Simulation summary

PtTe5 [Cmmm] was studied in vdW-DF3-opt2, where its DOS within ~0.2 eV of E_F equals 0.326 states/eV per atom.
Within vdW-DF3-opt1, BaClNPb [Pmm2] (4.5 GPa) is found to have a DOS within ~0.2 eV of E_F of 0.229 states/eV per atom and a mean carrier speed at the Fermi energy of 4.632 10⁵ m/s.
Ga3N2As [I-4m2] was studied in LAK, where its DOS within ~0.2 eV of E_F equals 0.061 states/eV per atom.
Within LDA (VWN), Ir2MnZn [P4/mmm] (remark: not the ground state) is found to have a DOS within ~0.2 eV of E_F of 0.849 states/eV per atom, a mean carrier speed at the Fermi energy of 4.004 10⁵ m/s and a largest single-site spin moment (m_max) of 0.000 Bohr magnetons.
Within r2SCAN, Ba2FeO6Pt [Fm-3m] ((110) biaxial strain, ε = +1.6%) is found to have a DOS within ~0.2 eV of E_F of 0.342 states/eV per atom, a near-E_F spin polarization of -93.15 %, a largest single-site spin moment (m_max) of 3.963 Bohr magnetons, a strain energy E_s of 5.672 meV atom⁻¹ and a mean in-plane normal stress in the tension-positive convention of 4.513 GPa.
Within HSE06, Ag4In3Sb [Cmmm] (remark: doubtful) is found to have a DOS within ~0.2 eV of E_F of 0.359 states/eV per atom.
Ga4Bi3Sb [I4mm] was studied in MS-B86bl, where its DOS within ~0.2 eV of E_F equals 0.273 states/eV per atom.
Within r2SCAN+rVV10, AuHg3Sr4 [Pmm2] is found to have a DOS within ~0.2 eV of E_F of 0.800 states/eV per atom.
Within LDA, AlIrRhTi [I-4m2] is found to have a DOS within ~0.2 eV of E_F of 0.293 states/eV per atom and a mean carrier speed at the Fermi energy of 5.809 10⁵ m/s.
Within PBEsol+SOC, Mn2Ni2PdPt [P4/mmm] (6 GPa) is found to have a DOS within ~0.2 eV of E_F of 1.086 states/eV per atom, a largest single-site spin moment (m_max) of 3.474 Bohr magnetons and a largest magnitude of the atomic orbital moment μ_L of 0.037 Bohr magnetons.
Ag4Au3Sr2 [Fmmm] (uniaxial [001] strain of +1.5%) was studied in PBEsol, where its DOS within ~0.2 eV of E_F equals 0.334 states/eV per atom, its strain energy E_s equals 1.562 meV atom⁻¹ and its uniaxial stress σ (positive in tension) equals 1.433 GPa.
Co2Pt7 [P-31m] was studied in PBEsol, where its DOS within ~0.2 eV of E_F equals 1.173 states/eV per atom, its near-E_F spin polarization equals -36.20 %, its Voigt–Reuss–Hill shear modulus equals 102.7 GPa, its Young's modulus (Voigt–Reuss–Hill average) equals 273.4 GPa, its elastic stiffness c11 equals 428.9 GPa and its elastic stiffness c12 equals 200.3 GPa.
Within PBEsol, Au (gold) [Fm-3m] (uniaxial [110] strain of -1.2%) is found to have a DOS within ~0.2 eV of E_F of 0.283 states/eV per atom and a mean carrier speed at the Fermi energy of 13.43 10⁵ m/s.
Within HSE06, AgPd2Zn [Fm-3m] (started as Fm-3m) is found to have a DOS within ~0.2 eV of E_F of 0.136 states/eV per atom, a Voigt–Reuss–Hill shear modulus of 30.99 GPa, a Young's modulus (Voigt–Reuss–Hill average) of 86.29 GPa, an elastic stiffness c11 of 149.0 GPa, an elastic stiffness c12 of 125.9 GPa and an elastic stiffness c44 of 58.44 GPa.
LaHgGa2Al4 [P4/mmm] was studied in HSE12s, where its DOS within ~0.2 eV of E_F equals 0.253 states/eV per atom.
Within LDA, RuScZn5 [P4/mmm] ((001)-plane biaxial strain: +2.4%, cell clamped out of plane) is found to have a DOS within ~0.2 eV of E_F of 0.627 states/eV per atom.
Within SG4, Ga5N4P [I-4m2] (-0.5% biaxial strain in the (001) plane) is found to have a DOS within ~0.2 eV of E_F of 0.053 states/eV per atom, a strain energy E_s of 0.397 meV atom⁻¹ and a mean in-plane normal stress in the tension-positive convention of -0.982 GPa.
Within MS1, F6HgRb2 [Fm-3m] (uniaxial [001] strain of +1.6%) (remark: doubtful: the average over energy may be far from the value at the Fermi level itself, and can even change the other way) is found to have a DOS within ~0.2 eV of E_F of 0.947 states/eV per atom.
Within PBEsol, V4FeS4 [I4/m] is found to have a DOS within ~0.2 eV of E_F of 0.626 states/eV per atom, a near-E_F spin polarization of -2.61 % and a largest single-site spin moment (m_max) of 1.819 Bohr magnetons.
AlPd [P213] was studied in r2SCAN-L, where its DOS within ~0.2 eV of E_F equals 0.274 states/eV per atom.
Within LDA, Fe2PtTi3 [P4/mmm] is found to have a DOS within ~0.2 eV of E_F of 0.638 states/eV per atom.
Within OFR2, Sr2PdLi [P4/mmm] is found to have a DOS within ~0.2 eV of E_F of 0.689 states/eV per atom and a mean carrier speed at the Fermi energy of 4.646 10⁵ m/s.
Within r2SCAN, Au4SbSi3 [I4/mmm] is found to have a DOS within ~0.2 eV of E_F of 0.395 states/eV per atom.
AlCu2Sc2 [Immm] was studied in r2SCAN, where its DOS within ~0.2 eV of E_F equals 0.808 states/eV per atom, its Voigt–Reuss–Hill shear modulus equals 32.62 GPa, its Young's modulus (Voigt–Reuss–Hill average) equals 88.09 GPa, its Poisson's ratio (Voigt–Reuss–Hill average) equals 0.350, its polycrystalline P-wave velocity equals 5.469 km/s and its polycrystalline transverse sound velocity equals 2.626 km/s.
Within r2SCAN, MoP2 (molybdenum diphosphide) [Cmc21] ((001)-plane biaxial strain: +1.6%, cell clamped out of plane) is found to have a DOS within ~0.2 eV of E_F of 0.172 states/eV per atom, a strain energy E_s of 10.28 meV atom⁻¹ and a mean in-plane normal stress in the tension-positive convention of 6.686 GPa.
PbHg2SSe2 [P3m1] was studied in vdW-DF-cx, where its DOS within ~0.2 eV of E_F equals 0.136 states/eV per atom.
Within r2SCAN, Co5Pd2 [C2/m] is found to have a DOS within ~0.2 eV of E_F of 0.739 states/eV per atom, a near-E_F spin polarization of -65.94 % and a largest single-site spin moment (m_max) of 1.995 Bohr magnetons.
Within OFR2, Ga2In2MgSr [P-3m1] is found to have a DOS within ~0.2 eV of E_F of 0.471 states/eV per atom.
Within r2SCAN-L, K2TcF6 [P-3m1] (remark: doubtful: the average over energy may be far from the value at the Fermi level itself, and can even change the other way) is found to have a DOS within ~0.2 eV of E_F of 1.745 states/eV per atom.
Within r2SCAN+rVV10, AlTa2V3 [P4/mmm] is found to have a DOS within ~0.2 eV of E_F of 0.960 states/eV per atom.
Within r2SCAN, Fe2Mn2Pd3 [Imm2] (under +4.5% shear between [100] and [010]) (remark: doubtful: it relaxed to a cell whose proportions differ from the given one's by over 8%) is found to have a DOS within ~0.2 eV of E_F of 0.490 states/eV per atom, a near-E_F spin polarization of -41.53 %, a largest single-site spin moment (m_max) of 3.969 Bohr magnetons, a strain energy E_s of 8.908 meV atom⁻¹ and a shearing stress of 4.439 GPa.
Ir5Ni3 [I-4m2] ((001) biaxial strain, ε = -2.4%) was studied in LDA, where its DOS within ~0.2 eV of E_F equals 1.479 states/eV per atom.